Computed values

gaseous InMe2(SiMe3), name: dimethyl(trimethylsilyl)indium | ωB97M-V//ωB97X-D3(BJ) | Si 3p share of the orbital emptied by vertical ionization: 32 % | C 2p share of the orbital emptied by vertical ionization: 29 % | In 5p share of the orbital emptied by vertical ionization: 18 % | H 1s share of the orbital emptied by vertical ionization: 8 % | root-mean-square radius of the orbital emptied by vertical ionization: 2.3 Å
gaseous SiHMe2, name: hydridodimethylsilicon | ωB97M-V//ωB97X-D3(BJ) | Si 3p share of the orbital emptied by vertical ionization: 71 % | Si 3s share of the orbital emptied by vertical ionization: 10 % | H 1s share of the orbital emptied by vertical ionization: 10 % | C 2p share of the orbital emptied by vertical ionization: 6 % | root-mean-square radius of the orbital emptied by vertical ionization: 1.7 Å
gaseous SiCpMe2, name: (cyclopentadienyl)dimethylsilicon | ωB97M-V//ωB97X-D3(BJ) | Si 3p share of the orbital emptied by vertical ionization: 62 % | C 2p share of the orbital emptied by vertical ionization: 16 % | Si 3s share of the orbital emptied by vertical ionization: 11 % | H 1s share of the orbital emptied by vertical ionization: 7 % | root-mean-square radius of the orbital emptied by vertical ionization: 1.9 Å
gaseous SiH(NMe2)2, name: bis(dimethylamido)hydridosilicon | ωB97M-V//ωB97X-D3(BJ) | Si 3p share of the orbital emptied by vertical ionization: 46 % | N 2p share of the orbital emptied by vertical ionization: 22 % | Si 3s share of the orbital emptied by vertical ionization: 14 % | H 1s share of the orbital emptied by vertical ionization: 11 % | root-mean-square radius of the orbital emptied by vertical ionization: 1.9 Å
gaseous SiEt, name: ethylsilicon | ωB97M-V//ωB97X-D3(BJ) | Si 3p share of the orbital emptied by vertical ionization: 94 % | root-mean-square radius of the orbital emptied by vertical ionization: 1.7 Å
gaseous SiH2(OSiH3), name: dihydrido(siloxo)silicon | ωB97M-V//ωB97X-D3(BJ) | Si 3p share of the orbital emptied by vertical ionization: 62 % | Si 3s share of the orbital emptied by vertical ionization: 13 % | O 2p share of the orbital emptied by vertical ionization: 11 % | H 1s share of the orbital emptied by vertical ionization: 10 % | root-mean-square radius of the orbital emptied by vertical ionization: 1.6 Å
gaseous SiH(OEt)2, name: diethoxohydridosilicon | ωB97M-V//ωB97X-D3(BJ) | Si 3p share of the orbital emptied by vertical ionization: 44 % | O 2p share of the orbital emptied by vertical ionization: 22 % | Si 3s share of the orbital emptied by vertical ionization: 19 % | H 1s share of the orbital emptied by vertical ionization: 10 % | share of the orbital emptied by vertical ionization that lies outside the free atoms' occupied shells: 5 % | root-mean-square radius of the orbital emptied by vertical ionization: 1.7 Å
gaseous SiMe2(OtBu), name: (tert-butoxo)dimethylsilicon | ωB97M-V//ωB97X-D3(BJ) | Si 3p share of the orbital emptied by vertical ionization: 52 % | Si 3s share of the orbital emptied by vertical ionization: 14 % | O 2p share of the orbital emptied by vertical ionization: 10 % | C 2p share of the orbital emptied by vertical ionization: 9 % | H 1s share of the orbital emptied by vertical ionization: 7 % | share of the orbital emptied by vertical ionization that lies outside the free atoms' occupied shells: 5 %